Simulation summary

| compound | symmetry | case | functional | remark | distance from Na to O (the nearest O) [Å] | stretching force constant between Na and O (the nearest O) [eV/Å²] | distance from Na to O (the 2nd to 4th nearest O) [Å] | stretching force constant between Na and O (the 2nd to 4th nearest O) [eV/Å²] | distance from Na to O (the 5th nearest O) [Å] | stretching force constant between Na and O (the 5th nearest O) [eV/Å²] |
|---|---|---|---|---|---|---|---|---|---|---|
| IGZO | R3m, no. 160 | substitutional sodium impurity at the zinc site, ordered model, q = -1 | PBEsol | its small supercell probably lowers the symmetry | 2.14 | 4.1 | 2.19 | 3.3 | 2.44 | 0.3 |